GaBP<sub>2</sub> in P-4m2, tetragonal | revPBE+D3(BJ) | mean electron effective mass: 0.36 electron masses
ZrAl<sub>2</sub>SrO<sub>6</sub> in I-42m, tetragonal | r²SCAN | mean electron effective mass: 1.22 electron masses
GaAlB<sub>2</sub>N<sub>4</sub> in Amm2, orthorhombic | PW91 | mean electron effective mass: 0.48 electron masses
MgZn2In2O6 in R3m, +1.6% biaxial strain in the (0001) plane | TPSS | mean electron effective mass: 0.19 electron masses
luzonite-type Ga<sub>0.75</sub>Al<sub>0.25</sub>As | r²SCAN | mean electron effective mass: 0.08 electron masses
Al<sub>2</sub>Ga<sub>4</sub>P<sub>5</sub>As in Cm, monoclinic, -2% biaxial strain in the (001) plane | RPBE | mean electron effective mass: 0.15 electron masses
thortveitite-type indium germanate in C2/m, monoclinic, at 12 GPa | GGA-PBE | mean electron effective mass: 0.26 electron masses
ordered Hf<sub>0.5</sub>Zr<sub>0.5</sub>I<sub>4</sub> in P2, monoclinic | DFT-LDA (remark: doubtful) | mean electron effective mass: 2.03 electron masses
ordered GaSe<sub>0.5</sub>S<sub>0.5</sub> in P6<sub>3</sub>mc, hexagonal, +2% uniaxial strain along [1-100] | PBE+D3(BJ) | mean electron effective mass: 0.15 electron masses
antimony trisulfide, ultrathin sheet, -0.75% biaxial strain in its plane | GGA-PBEsol | mean electron effective mass: 0.20 electron masses
ordered Ga<sub>0.5</sub>Al<sub>0.5</sub>Sb in P-4m2, tetragonal | optB88-vdW | mean electron effective mass: 0.02 electron masses
CdSiMoO<sub>6</sub> in P312, trigonal | LDA+U | mean electron effective mass: 1.16 electron masses
HgCd3S3Se in P3m1 | GGA-PBEsol | mean electron effective mass: 0.05 electron masses
Al<sub>2</sub>GaScO<sub>6</sub> in Cm, monoclinic | GGA-PBEsol | mean electron effective mass: 0.43 electron masses
orthorhombic lanthanum dititanate in Cmc2<sub>1</sub>, orthorhombic, -3.6% uniaxial strain along [010] | WC | mean electron effective mass: 1.37 electron masses
Mg2SnTiO6 in P4mm | GGA-PBEsol | mean electron effective mass: 0.57 electron masses
TaLaN<sub>2</sub>O in Fmmm, orthorhombic, +2% uniaxial strain along [010] | GGA-PBEsol (remark: doubtful) | mean electron effective mass: 0.34 electron masses
Na2CdSe2 in Ibam | mBJ | mean electron effective mass: 0.32 electron masses
8H-silicon carbide in P6<sub>3</sub>mc, hexagonal | GGA-PBEsol | mean electron effective mass: 0.38 electron masses [expt.: SiC (phase not stated): electron mass 0.6 m_e]
Cu<sub>3</sub>NaO<sub>2</sub> in R-3m, rhombohedral, at 2.5 GPa | GGA-PBEsol (remark: doubtful) | mean electron effective mass: 3.81 electron masses
t-zirconia, +4.5% shear strain between [001] and [100] | GGA-PBE | mean electron effective mass: 0.83 electron masses
Rb2AgInCl6 double perovskite in Fm-3m, -1.5% biaxial strain in the (001) plane | GGA-PBEsol | mean electron effective mass: 0.26 electron masses
Sb2SSeTe in R3m | PBE+D3(BJ) | mean electron effective mass: 0.16 electron masses
BiSb5Se2Te7, sheet | GGA-PBEsol | mean electron effective mass: 0.11 electron masses
ordered In<sub>0.25</sub>Sc<sub>0.75</sub>N in I4/mmm, tetragonal, on the lattice of YSc3N4 | GGA-PBEsol | mean electron effective mass: 0.30 electron masses
orthorhombic ZnGeN2 in Pna21, +2.4% biaxial strain in the (010) plane, other dimensions held | GGA-PBE | mean electron effective mass: 0.14 electron masses
Cs3BiSbBr9 in P3m1, +3.38% shear strain between [11-20] and [1-100] | AM05 | mean electron effective mass: 0.37 electron masses
AlInO<sub>3</sub> in R-3c, rhombohedral | PW91 | mean electron effective mass: 0.29 electron masses
Hf4Sn2SiGeO16 in Pmmm, -1% uniaxial strain along [010] | GGA-PBE | mean electron effective mass: 0.35 electron masses
tantalum(V) nitride in Imm2, orthorhombic | GGA-PBEsol (remark: doubtful) | mean electron effective mass: 0.43 electron masses
sulvanite-type copper tantalum selenide in P-43m, cubic, +2.4% uniaxial strain along [111], other dimensions held | GGA-PBEsol | mean electron effective mass: 1.07 electron masses
Sn<sub>2</sub>HfS<sub>5</sub>Se in P3m1, trigonal | r²SCAN | mean electron effective mass: 0.51 electron masses